Computed values

formula  space group  functional  result
2H-vanadium(IV) sulfide  P6₃/mmc  rVV10  lowest optical phonon at the zone centre (negative if imaginary) 28.90 cm⁻¹
KLuO₂  R-3m  DFT-r2SCAN  lowest optical phonon at the zone centre (negative if imaginary) 104.2 cm⁻¹; mean electronic relative permittivity 3.427; long-wavelength refractive index (mean over directions) 1.851; birefringence (extraordinary less ordinary index) -0.142